Simulation summary

When a (1 1 0)-oriented surface of TiSb2 [I4/mcm] (terminated by a half-occupied layer of Sb over Sb) is calculated with r2SCAN, the work function φ is 4.97 eV.
We ran r2SCAN on a (0 0 1)-oriented surface of SrRhGa [P4/nmm] (terminated by Sr over Ga) and found that its out-of-plane displacement of outer strontium atoms (positive away from the slab centre) is 0.00 Å.
We ran r²SCAN with HSE06 band edges on Zr2N2Se [P63/mmc] and found that its p-type pinning energy E_pin(p) − E_VBM is -0.04 eV and its depth of the n-type pinning level below E_C is -1.42 eV.
When a (1 1 0)-oriented surface of NH4BPO4F [P213] (terminated by 2 H (out of 3 H) over a half-occupied layer of N2O2, H, H (out of 3 H) and H, from the bulk band edges) is calculated with HSE06, the VBM depth below vacuum is 8.43 eV.